First-principles data

Formula & Method & Interface dipole potential [eV] \\
\hline
P63/mmc K3Sb(0001) on F-43m BAs(111)B & r²SCAN+rVV10 & -3.36 \\